compound & space group & system & method & result & lab value \\
\hline
Sr3Cu2Zn2As4 & P-3m1 & - & HSEsol & calculated smallest direct gap 0.469 eV & - \\
Al3 Co4 Ru1 & P4mm, no. 99 & - & MS1 & magnetic moment 0.74 μB per atom & - \\
C5 Ti1 V4 & R$\bar{3}$m, no. 166 & -1% biaxial strain in the (0001) plane & r²SCAN+D3(BJ) & volume 8.9 Å³ per atom & - \\
Bi3 Sb1 Se2 Te4 & Pm, no. 6 & +2% biaxial strain in the (010) plane & evGW0@r²SCAN & calculated smallest direct gap 0.703 eV & - \\
Br6 Ir1 Zn1 & P3, no. 143 & - & PET-OMAD-S (machine-learned potential) & shear modulus (Hill average) 7.86 GPa; Young's modulus (Hill average) 20.75 GPa; highest zone-centre vibration of the computed cell 271.6 cm⁻¹; Poisson's ratio (Hill average) 0.319; longitudinal speed of sound in a polycrystal 2.223 km/s; transverse speed of sound in a polycrystal 1.146 km/s & - \\
Co3 Fe1 Pt1 & P2$_1$/m, no. 11 & - & HSE06 & density of states within about 0.2 eV of the Fermi level 0.269 states/eV per atom; spin polarisation near the Fermi level -28.81 %; largest spin moment on one atom 3.421 μB & - \\
GaAl4BP6 & Cm & - & HSE06 & electron effective mass 0.36 electron masses & - \\
C5H7N3O3 & P21/c & at 4 GPa & LDA & calculated band gap 1.76 eV & - \\
La2Ir3CuGa4 & P-4m2 & +1% biaxial strain in the (110) plane & r²SCAN+SOC & density of states within about 0.2 eV of the Fermi level 0.671 states/eV per atom & - \\
Ga2 Re1 Ti2 & P4/mbm, no. 127 & - & r2SCAN & volume 15.1 Å³ per atom & - \\
Ba1 O6 Sb1 Ta1 & P312, no. 149 & - & r2SCAN & formation energy -2.69 eV per atom & - \\
rock-salt AgCl & Fm-3m & - & PBEsol & Poisson's ratio (Hill average) 0.435; longitudinal speed of sound in a polycrystal 3.384 km/s; transverse speed of sound in a polycrystal 1.149 km/s; elastic Debye temperature 142.9 K & Poisson's ratio = 0.41 (cerargyrite), longitudinal speed of sound = 3.132 km/s (rock salt, 293 K, Hill average of single-crystal constants, ultrasonic pulse), transverse speed of sound = 1.206 km/s (rock salt, 300 K, Hill average of single-crystal constants, ultrasonic pulse), Debye temperature = 183 K (298 K, calorimetric, room temperature fit) \\